Computed values

* hydroxylated α-Al2O3(0001), with 15.3 bridging OH per nm², band of the bend of OH bonded to two Al (the lower in wavenumber of 2 such; 5 modes per cell), 1.4 nm² cell: r2SCAN+rVV10 (remark: such values missed their lab check in r2SCAN+rVV10) intensity-weighted centroid of the harmonic frequencies 726 1/cm, ν̃_harm with H replaced by ²H 603 1/cm